First-principles data

Ba2Pt6AlP [R-3m, No. 166] was studied in MACE-MPA-0 (machine-learned potential), where its elastic constant C44 equals 30.51 GPa, its Poisson's ratio (Hill average) equals 0.356, its longitudinal speed of sound in a polycrystal equals 3.538 km/s, its transverse speed of sound in a polycrystal equals 1.674 km/s and its elastic Debye temperature equals 201.5 K. Pt3PdNi4 [P4mm] was studied in PET-OMat-S (machine-learned potential), where its elastic constant C44 equals 107.4 GPa and its Poisson's ratio (Hill average) equals 0.330.